Simulation summary

According to r2SCAN+D3(BJ), tetragonal CH₄N₂Se (P4/nmm, no. 129) has a hole effective mass (harmonic mean over directions) of 1.668 m_e. According to r2SCAN, tetragonal RbSbV₂O₆ (I4̄2m, no. 121) (at 3 GPa) has a V/N of 11.2 Å3/atom. According to HSE06, tetragonal TaAu (P4/mmm, no. 123) has an elastic-constant Debye temperature TD of 279.2 K. According to PET-OMat-S (machine-learned potential), trigonal Ta₃W₂CN₄ (P3m1, no. 156) (fixed Ta₃Zr₂CN₄ cell) has an elastic constant C44 of 129.3 GPa, a Poisson's ratio from the Hill-averaged bulk and shear moduli of 0.244, a longitudinal sound velocity vl (polycrystalline) of 5.814 km/s, a transverse acoustic velocity vT in polycrystalline form of 3.381 km/s and an elastic-constant Debye temperature TD of 493.1 K.